First-principles data

Compound & Symmetry & System & Method & Remark & Result \\
\hline
cubic BiCoZr & F4̄3m & - & r2SCAN & - & electron effective mass 1.56 m0 \\
HfNiSi2 & Pmm2 & at 20 GPa & PBEsol & - & average DOS within approximately ±0.4 eV of the Fermi level 0.388 states/eV per atom \\
monoclinic NbO₅Ta & P2₁/m & - & PBE & - & computed energy band gap 2.03 eV \\
trigonal SSeTe₂W₂ & P3m1 & -3% (0001) biaxial strain & SevenNet-0+D3(BJ) (machine-learned potential) & - & volume 20.7 Å³/atom \\
NiRu & P4/mmm & on the lattice of NiFe & PET-OMat-S (machine-learned potential) & - & minimum optical phonon frequency ω_min at the Γ point (imaginary modes negative) 223.9 cm⁻¹ \\
NaCl-type indium(II) selenide & - & - & r²SCAN+D3(BJ)-ATM & - & volume 24.8 Å³/atom \\
tetragonal Mn₅Pt₂Re & P4/mmm & -1.5% (001) biaxial strain & SevenNet-l3i5 (machine-learned potential) & doubtful: it relaxed to a cell whose proportions differ from the given one's by over 8% & volume 13.5 Å³/atom \\
rhombohedral HfLi₂O₆W & R3 & uniaxial [0001] strain of +1.2% & PBE & - & a-axis length 5.189 angstrom; lattice parameter c 14.11 angstrom; density 7.150 g/cc; average nearest-neighbour interatomic distance 1.968 angstrom; d_min(Hf–first shell) 2.014 angstrom; longest Hf bond length in the first coordination shell 2.170 angstrom \\
monoclinic BP₂Sc & Cm & - & MACE-MPA-0 (machine-learned potential) & - & GH 35.00 GPa; Young's modulus (Voigt–Reuss–Hill average) 90.94 GPa \\
rhombohedral AsIn₂P & R3m & -2.4% (112̄0) biaxial strain & GFN1-xTB (tight binding) & - & energy relative to the unstrained structure 8.655 meV per atom; mean in-plane stress σ∥ (positive = tensile) -2.078 GPa \\
cubic CdCu & Pm3̄m & - & AM05 & without LO-TO splitting & highest optical phonon frequency at Γ 171 cm⁻¹ \\
monoclinic N₄SiZr₂ & Pm & - & PET-OMAD-S (machine-learned potential) & - & formation energy per atom -1.24 eV per atom \\
trigonal Co₂GePd₂Si & P3m1 & uniaxial [0001] strain of -2.25% & PBE+rVV10L & - & average DOS within approximately ±0.2 eV of the Fermi level 0.669 states/eV per atom \\
tetragonal AlGaP₂ & P4/mmm & - & WC & - & average DOS within approximately ±0.2 eV of the Fermi level 0.491 states/eV per atom; average vF 6.076 10⁵ m/s \\
rhombohedral Al₂NP & R3m & - & PBE+D3(BJ) & without LO-TO splitting & highest optical phonon frequency at Γ 646 cm⁻¹ \\
cubic IrZn & Pm3̄m & - & PBEsol & - & average DOS within approximately ±0.2 eV of the Fermi level 0.907 states/eV per atom; average vF 4.635 10⁵ m/s; GH 88.12 GPa; Young's modulus (Voigt–Reuss–Hill average) 235.4 GPa; stiffness matrix element C11 297.8 GPa; stiffness matrix element C12 208.8 GPa \\
monoclinic MgO₄Zn₃ & Cm & - & PBE+D3(BJ) & - & electron effective mass 0.22 m0 \\
orthorhombic GeHfO₆Ti & Imm2 & - & r2SCAN & - & density 7.539 g/cc; average nearest-neighbour interatomic distance 2.030 angstrom; a-axis length 3.530 angstrom; unit-cell edge length b 4.875 angstrom; lattice parameter c 10.11 angstrom; avg. NN distance at the Ge site (8 neighbors) 2.072 angstrom \\
PtPbSeTe & P4/mmm & - & SCAN & - & average DOS within approximately ±0.2 eV of the Fermi level 0.402 states/eV per atom; average vF 10.12 10⁵ m/s \\
tetragonal CoMnNi₆ & P4/mmm & +1.6% biaxial (001) strain at constant perpendicular cell length & PBEsol & - & DOS at the Fermi level 1.098 states/eV per atom; spin polarisation in the vicinity of the Fermi level -67.03 %; largest local magnetic moment (spin contribution) 3.249 μ_B; energy relative to the unstrained structure 6.836 meV per atom; mean in-plane stress σ∥ (positive = tensile) 7.005 GPa \\
B1 potassium hydride & - & - & PBE & - & ν_VRH 0.199; vL (polycrystal) 4.463 km/s; transverse acoustic velocity vT in polycrystalline form 2.736 km/s; Debye temperature (elastic) 315.2 K \\
HfZrO4 & P21 & -0.8% biaxial strain in the (100) plane & PBE & - & volume 11.7 Å³/atom \\
tetragonal Co₇Mn & P4/mmm & -2.4% (001) biaxial strain & PBEsol & - & volume 10.2 Å³/atom \\
orthorhombic Na₃FeO₄ (sodium ferrate(V)) & Pmn2₁ & -0.8% (001) biaxial strain & LDA & - & magnetization M 0.38 Bohr magnetons per atom \\